nickel copper antimonide NiCuSb2 (P-3m1, no. 164) | r2SCAN + Boltzmann transport (remark: this method missed its lab check) | a-axis phonon-limited resistivity at 673 K: 18.6 uOhm cm | phonon-limited electrical resistivity along c at 673 K: 31.8 uOhm cm | orientationally averaged phonon-limited resistivity at 673 K: 21.6 uOhm cm
C11b WSi2 | r2SCAN + spin-orbit coupling + Boltzmann transport (remark: the same calculation in r2SCAN missed its lab check) | a-axis phonon-limited resistivity at 673 K: 33.9 uOhm cm | phonon-limited electrical resistivity along c at 673 K: 22.7 uOhm cm | orientationally averaged phonon-limited resistivity at 673 K: 29.1 uOhm cm
tantalum boride TaB (Cmcm, no. 63) | r2SCAN + spin-orbit coupling + Boltzmann transport (remark: the same calculation in r2SCAN missed its lab check) | a-axis phonon-limited resistivity at 673 K: 38.2 uOhm cm | ρb(673 K), phonon-limited: 26.0 uOhm cm | phonon-limited electrical resistivity along c at 673 K: 26.2 uOhm cm | orientationally averaged phonon-limited resistivity at 673 K: 29.2 uOhm cm
D019 Ni3Sn | r2SCAN + spin-orbit coupling + Boltzmann transport (remark: the same calculation in r2SCAN missed its lab check) | a-axis phonon-limited resistivity at 673 K: 41.2 uOhm cm | phonon-limited electrical resistivity along c at 673 K: 16.6 uOhm cm | orientationally averaged phonon-limited resistivity at 673 K: 27.6 uOhm cm
AlB2-type TaB2 (P6/mmm, no. 191) | r2SCAN + spin-orbit coupling + Boltzmann transport (remark: the same calculation in r2SCAN missed its lab check; the phonons aren't converged) | a-axis phonon-limited resistivity at 673 K: 34.1 uOhm cm | phonon-limited electrical resistivity along c at 673 K: 31.7 uOhm cm | orientationally averaged phonon-limited resistivity at 673 K: 33.3 uOhm cm
calcium copper silicide CaCu2Si2 (I4/mmm, no. 139) | RPBE + Boltzmann transport (remark: the same calculation in r2SCAN missed its lab check) | a-axis phonon-limited resistivity at 673 K: 26.0 uOhm cm | phonon-limited electrical resistivity along c at 673 K: 17.6 uOhm cm | orientationally averaged phonon-limited resistivity at 673 K: 22.5 uOhm cm
LaPd (Cmcm) | r2SCAN + Boltzmann transport (remark: this method missed its lab check) | a-axis phonon-limited resistivity at 673 K: 55.4 uOhm cm | ρb(673 K), phonon-limited: 70.4 uOhm cm | phonon-limited electrical resistivity along c at 673 K: 40.8 uOhm cm | orientationally averaged phonon-limited resistivity at 673 K: 52.9 uOhm cm
ScGe2 (Cmcm) | RPBE + Boltzmann transport (remark: the same calculation in r2SCAN missed its lab check) | a-axis phonon-limited resistivity at 673 K: 48.9 uOhm cm | ρb(673 K), phonon-limited: 70.0 uOhm cm | phonon-limited electrical resistivity along c at 673 K: 33.6 uOhm cm | orientationally averaged phonon-limited resistivity at 673 K: 46.5 uOhm cm
Au2Be intermetallic (I4/mmm, no. 139) | r2SCAN + spin-orbit coupling + Boltzmann transport (remark: the same calculation in r2SCAN missed its lab check) | a-axis phonon-limited resistivity at 673 K: 22.4 uOhm cm | phonon-limited electrical resistivity along c at 673 K: 23.2 uOhm cm | orientationally averaged phonon-limited resistivity at 673 K: 22.6 uOhm cm
MnP-type PdSi (Pnma) | PBEsol + Boltzmann transport (remark: the same calculation in r2SCAN missed its lab check) | a-axis phonon-limited resistivity at 673 K: 28.6 uOhm cm | ρb(673 K), phonon-limited: 38.4 uOhm cm | phonon-limited electrical resistivity along c at 673 K: 36.8 uOhm cm | orientationally averaged phonon-limited resistivity at 673 K: 34.0 uOhm cm
ZrNi2Al5 (I4/mmm) | r2SCAN + spin-orbit coupling + Boltzmann transport (remark: the same calculation in r2SCAN missed its lab check) | a-axis phonon-limited resistivity at 673 K: 27.0 uOhm cm | phonon-limited electrical resistivity along c at 673 K: 61.8 uOhm cm | orientationally averaged phonon-limited resistivity at 673 K: 33.2 uOhm cm
yttrium palladium silicide YPd2Si2 (I4/mmm, no. 139) | PBEsol + Boltzmann transport (remark: the same calculation in r2SCAN missed its lab check) | a-axis phonon-limited resistivity at 673 K: 51.5 uOhm cm | phonon-limited electrical resistivity along c at 673 K: 22.1 uOhm cm | orientationally averaged phonon-limited resistivity at 673 K: 35.7 uOhm cm
yttrium nickel silicide YNi4Si (Cmmm, no. 65), cell chosen so that a < b | r2SCAN + spin-orbit coupling + Boltzmann transport (remark: the same calculation in r2SCAN missed its lab check) | a-axis phonon-limited resistivity at 673 K: 46.9 uOhm cm | ρb(673 K), phonon-limited: 29.6 uOhm cm | phonon-limited electrical resistivity along c at 673 K: 37.7 uOhm cm | orientationally averaged phonon-limited resistivity at 673 K: 36.7 uOhm cm
o-ScRuSi | PBEsol + Boltzmann transport (remark: the same calculation in r2SCAN missed its lab check; the mean free path is too short for Boltzmann transport to be reliable) | a-axis phonon-limited resistivity at 673 K: 280 uOhm cm | ρb(673 K), phonon-limited: 98.0 uOhm cm | phonon-limited electrical resistivity along c at 673 K: 166 uOhm cm | orientationally averaged phonon-limited resistivity at 673 K: 151 uOhm cm
LiPt (P-6m2) | r2SCAN + spin-orbit coupling + Boltzmann transport (remark: the same calculation in r2SCAN missed its lab check) | a-axis phonon-limited resistivity at 673 K: 9.81 uOhm cm | phonon-limited electrical resistivity along c at 673 K: 33.7 uOhm cm | orientationally averaged phonon-limited resistivity at 673 K: 12.8 uOhm cm
AlB2-type VB2 | RPBE + Boltzmann transport (remark: the same calculation in r2SCAN missed its lab check) | a-axis phonon-limited resistivity at 673 K: 27.4 uOhm cm | phonon-limited electrical resistivity along c at 673 K: 20.7 uOhm cm | orientationally averaged phonon-limited resistivity at 673 K: 24.8 uOhm cm
hcp Ru (P63/mmc) | RPBE + Boltzmann transport | a-axis phonon-limited resistivity at 673 K: 18.5 uOhm cm | phonon-limited electrical resistivity along c at 673 K: 14.2 uOhm cm | orientationally averaged phonon-limited resistivity at 673 K: 16.8 uOhm cm
ruthenium antimonide RuSb (Pnma, no. 62) | r2SCAN + Boltzmann transport (remark: this method missed its lab check; the mean free path is too short for Boltzmann transport to be reliable) | a-axis phonon-limited resistivity at 673 K: 212 uOhm cm | ρb(673 K), phonon-limited: 76.2 uOhm cm | phonon-limited electrical resistivity along c at 673 K: 151 uOhm cm | orientationally averaged phonon-limited resistivity at 673 K: 123 uOhm cm
MoNi3 intermetallic (Pmmn, no. 59), cell chosen so that a < b | PBEsol + Boltzmann transport (remark: the same calculation in r2SCAN missed its lab check) | a-axis phonon-limited resistivity at 673 K: 107 uOhm cm | ρb(673 K), phonon-limited: 23.8 uOhm cm | phonon-limited electrical resistivity along c at 673 K: 147 uOhm cm | orientationally averaged phonon-limited resistivity at 673 K: 51.5 uOhm cm
Ti3AlC2 (P63/mmc) | RPBE + Boltzmann transport (remark: the same calculation in r2SCAN missed its lab check) | a-axis phonon-limited resistivity at 673 K: 34.6 uOhm cm | phonon-limited electrical resistivity along c at 673 K: 164 uOhm cm | orientationally averaged phonon-limited resistivity at 673 K: 47.0 uOhm cm
Al5W intermetallic (P6322, no. 182) | RPBE + Boltzmann transport (remark: the same calculation in r2SCAN missed its lab check) | a-axis phonon-limited resistivity at 673 K: 26.6 uOhm cm | phonon-limited electrical resistivity along c at 673 K: 41.6 uOhm cm | orientationally averaged phonon-limited resistivity at 673 K: 30.2 uOhm cm
Al6Re intermetallic (Cmcm, no. 63) | r2SCAN + Boltzmann transport (remark: this method missed its lab check) | a-axis phonon-limited resistivity at 673 K: 190 uOhm cm | ρb(673 K), phonon-limited: 94.5 uOhm cm | phonon-limited electrical resistivity along c at 673 K: 107 uOhm cm | orientationally averaged phonon-limited resistivity at 673 K: 119 uOhm cm
Cu2Al3 intermetallic (P-3m1, no. 164) | RPBE + Boltzmann transport (remark: the same calculation in r2SCAN missed its lab check) | a-axis phonon-limited resistivity at 673 K: 19.8 uOhm cm | phonon-limited electrical resistivity along c at 673 K: 23.9 uOhm cm | orientationally averaged phonon-limited resistivity at 673 K: 21.0 uOhm cm
CaZn5 intermetallic (P6/mmm, no. 191) | r2SCAN + Boltzmann transport (remark: this method missed its lab check) | a-axis phonon-limited resistivity at 673 K: 33.3 uOhm cm | phonon-limited electrical resistivity along c at 673 K: 21.7 uOhm cm | orientationally averaged phonon-limited resistivity at 673 K: 28.3 uOhm cm